Simulation summary

| Crystal | Symmetry | Case | Theory | Remark | Result |
|---|---|---|---|---|---|
| MnAg3S4 | I-42m | - | LDA | - | net spin moment 0.25 Bohr magnetons per atom |
| Sr5CaZn6 | Cmmm | - | AM05 | - | formation enthalpy -0.02 eV per atom |
| Rb2NaRhF6 | Fm-3m | (110) surface, 6.0 Å film | HISS | - | electron affinity (EA) 1.86 eV |
| Hf5Pt3 | P63/mcm | neutral Hf vacancy (5-fold site), 32-atom cell | r²SCAN | - | near-Fermi-level density of states (DOS, window half-width ≈ 0.4 eV) 0.818 states/eV per atom |
| Rb2Te5 | C2/m | - | rMS-RPBEl | doubtful: it includes the strain energy of another functional's geometry | formation enthalpy -0.58 eV per atom |
| L12 VCo3 | - | - | LDA | - | near-Fermi-level density of states (DOS, window half-width ≈ 0.4 eV) 1.006 states/eV per atom |
| (110)-oriented RuIr4 surface | I4/m | 4.3-Å-thick slab | SCAN+rVV10 | - | E_vac − EF 5.23 eV |
| tantalum disulfide (TaS2) | R-3m | O(S), O doping level: 12.5% | r²SCAN+D3(BJ) | - | length of lattice vector a 3.313 Å; c-axis length 18.19 Å; average distance from the dopant site to its 3 nearest neighbors 2.073 Å; relative change in volume per atom -2.676 % |
| La3Pt2NiIn3 | P31m | neutral In vacancy, 27-atom cell, from the pure elements | r²SCAN | - | formation energy E_f 1.80 eV |
| L21 FeCo2Ga | - | Au(Co), 1 out of 16 | r²SCAN | - | substitutional energy 0.72 eV |
| Cd3ZnS3Se | Cm | - | optB88-vdW | doubtful: it includes the strain energy of another functional's geometry | formation enthalpy -0.76 eV per atom |
| HfGeO4 | I41/a | As substituting for Ge, 25% As | GGA-PBEsol | - | total spin magnetic moment of the cell 1 μB; maximum spin magnetic moment on a single atom 0.180 μB |
| (110)-oriented Ag7Cu surface | P4/mmm | 6.1-Å-thick slab | HSE | - | calculated electronic band gap 0.00 eV |
| ZnAl4O7 | C2/c | neutral V(O) (site 1 of 4), 48-atom supercell | HSE | - | mean radial displacement of the defect's first coordination shell (positive outward) -0.154 Å; maximum change in position of a host atom 0.160 Å |
| MgZn5S2Se4 | Cm | neutral V(Zn) (site 1 of 5), 24-atom supercell | r²SCAN | doubtful: the moment doesn't fit the electron count, so bands are partly filled on this k-mesh | calculated maximum bandgap in the neighbourhood of the Fermi energy 1.993 eV; calculated highest occupied to lowest unoccupied eigenvalue gap 0.000 eV |
| (10-10)-oriented Y3NiIn2Ga3 surface | P-62m | 12.3-Å-thick slab | r²SCAN | - | surface energy 0.97 J/m² |